Simulation summary

| compound | system | method | remark | result |
|---|---|---|---|---|
| methylated amorphous SiO2 (a model of SiOCH), with 2.8 Si-CH3 and 1.4 OH per nm² | reaction benzaldehyde → C7H6O(CH3)* (in which the surface's Si-C bond parts, with what it took from the surface in brackets), 1.45 nm² cell, gas at 10 Pa | transition-state theory on ωB97M-V//r2SCAN+rVV10 | r2SCAN+rVV10 missed its lab check on sticking probabilities; a lower, reacted state exists; one patch of a glass that a learned potential made; the slab may have a lower form; with estimated vibrations | log10(net TOF / s⁻¹) at 150 °C, without competing reactions -29.6; log10(net TOF / s⁻¹) at 250 °C, without competing reactions -24.2; log10(net TOF / s⁻¹) at 350 °C, without competing reactions -20.5; log10(net TOF / s⁻¹) at 450 °C, without competing reactions -17.8 |
| amorphous Si3N4 with 4.3 NH2 and 4.3 NH per nm² | reaction N-H* + Ru(EtCp)(dmpd) → N-Ru(dmpd)* + EtCpH (Ru(EtCp)(dmpd) = (2,4-dimethylpentadienyl)(ethylcyclopentadienyl)ruthenium) at a full inhibitor layer of acetylacetone (enol) (bound by Hacac + NH2* → C5H7O2* + NH3; 3.4 per nm²), 1.16 nm² cell, gas at 10 Pa | transition-state theory on r2SCAN+rVV10 | not checked against measurements; from a constrained structure, not a true saddle; its edge-sharing tetrahedra may be unusually reactive; one patch of a glass that a learned potential made; the final products' energy is unknown; the slab has a lower form; with estimated vibrations | log10(net TOF / s⁻¹) at 150 °C, without competing reactions -106.3; log10(net TOF / s⁻¹) at 250 °C, without competing reactions -86.5; log10(net TOF / s⁻¹) at 350 °C, without competing reactions -73.0 |
| bare W(110) | reaction Hf(NMe2)4 → C8H23HfN4* + H* (by C-H scission; Hf(NMe2)4 = tetrakis(dimethylamido)hafnium) at a full inhibitor layer of diethyl sulfide (bound by Et2S → C2H5S* + C2H5*; 2.7 per nm²), less one molecule per cell,, 1.48 nm² cell, gas at 10 Pa | transition-state theory on optB88-vdW//r2SCAN+rVV10 | not checked against measurements; an unconfirmed saddle; assumes that the H is carried off; the inhibitors move aside, over an unknown barrier; with estimated vibrations | log10(net TOF / s⁻¹) at 150 °C, without competing reactions 0.3; log10(net TOF / s⁻¹) at 250 °C, without competing reactions -1.0; log10(net TOF / s⁻¹) at 350 °C, without competing reactions -1.9 |
| bare Ru(0001) | reaction RuCpEt(CO)2 → C9H9O2Ru* + H* (by C-H scission; RuCpEt(CO)2 = dicarbonyl(cyclopentadienyl)(ethyl)ruthenium) at a full inhibitor layer of (dimethylamino)trimethylsilane (bound by SiMe3(NMe2) → SiC5H14N* + ½ H2; 1.9 per nm²), 1.57 nm² cell, gas at 10 Pa | transition-state theory on r2SCAN+rVV10 | not checked against measurements; an unconfirmed saddle; assumes that the H is carried off; the inhibitors move aside, over an unknown barrier; with estimated vibrations | log10(net TOF / s⁻¹) at 150 °C, without competing reactions -4.8; log10(net TOF / s⁻¹) at 250 °C, without competing reactions -4.5; log10(net TOF / s⁻¹) at 350 °C, without competing reactions -4.2 |